Al16Ga2Ir3Rh15 [P1], middle pair; SG4 (remark: doubtful: it includes the strain energy of another functional's geometry); defect–defect interaction energy (negative if attractive) -0.034 eV